Simulation summary

DFT-PBEsol run on monoclinic ordered In0.25Ga0.75As0.5Sb0.5 in Cm finished: formation energy per atom = -0.14 eV/atom
WC run on cubic PbPd2Sc in Fm-3m finished: near-Fermi-level density of states (DOS, window half-width ≈ 0.2 eV) = 0.497 states/eV per atom, mean Fermi speed = 5.356 10⁵ m/s
DFT-r2SCAN run on monoclinic Bi2Sr4O in P21/m, S_O, substituted fraction x = 1/4 finished: cell parameter a = 7.257 Å, b lattice parameter = 7.443 Å, c = 9.909 Å, average distance from the dopant site to its 4 nearest neighbors = 2.708 Å, ΔV_atom/V_atom = 3.377 %
SevenNet-l3i5 (machine-learned potential) run on IrCoNiAl3 in Amm2, (010) surface, 6.2 Å film finished: surface energy γ = 1.59 J m⁻²
DFT-HSE06 run on BeCdSe2 in Pmn21 finished: calculated minimum direct band gap = 2.416 eV
DFT-r2SCAN run on Cd3Zn3S4Se2 in P-4m2, Te substituting for Se, 1 in 4 finished: calculated width of the largest electronic gap close to E_F = 1.360 eV, calculated energy of the lowest unoccupied state relative to the highest occupied state = 1.360 eV
DFT (LDA) run on (100) tetragonal AlRh3 surface in I4/mmm, film thickness 3.8 Å finished: near-Fermi-level density of states (DOS, window half-width ≈ 0.2 eV) = 1.617 states/eV per atom
HISS run on (110) tetragonal CrW3V4 surface in P4/mmm, film thickness 10.7 Å finished: near-Fermi-level density of states (DOS, window half-width ≈ 0.2 eV) = 0.667 states/eV per atom
DFT-HSE06 run on (100) monoclinic In2Au3Pd surface in C2/m, film thickness 5.9 Å finished: near-Fermi-level density of states (DOS, window half-width ≈ 0.2 eV) = 0.241 states/eV per atom
DFT-r2SCAN run on Ac4CoCl5 in C2/m, neutral Cl vacancy (6-fold site), 30-atom cell finished: near-Fermi-level density of states (DOS, window half-width ≈ 0.4 eV) = 0.387 states/eV per atom
DFT-PBEsol run on orthorhombic CdCu2SiTe4 in Fmm2 finished: calculated electronic band gap = 0.38 eV
DFT-r2SCAN run on Cu6Zn3Sn3S8Se4 in Cm finished: cell parameter a = 7.799 Å, b lattice parameter = 7.742 Å, c = 17.02 Å, conventional unit-cell parameter β = 103.2 °
DFT (LDA) run on (110) monoclinic CuKH2 surface in C2/m, film thickness 16.6 Å (remark: doubtful: it includes the strain energy of another functional's geometry) finished: surface energy γ = 0.69 J m⁻²
MACE-MPA-0 (machine-learned potential) run on tetragonal OsCs2O4 in I-42m finished: stiffness matrix element C11 = 46.67 GPa, stiffness matrix element C12 = 14.48 GPa, stiffness matrix element C13 = 12.24 GPa, stiffness matrix element C33 = 25.05 GPa, stiffness matrix element C44 = -0.06 GPa, maximum phonon frequency at Γ (simulation cell) = 854.8 1/cm
DFT-PBEsol run on NbAuAl in I4mm, neutral Au vacancy, 27-atom cell finished: near-Fermi-level density of states (DOS, window half-width ≈ 0.4 eV) = 0.486 states/eV per atom
DFT-r2SCAN run on Al2Pt4YMg, (11-20) thin film, ≈9-Å-thick layer with the outermost Mg substituted by Zn, indices in the ordered crystal's lattice basis finished: workfunction = 4.60 eV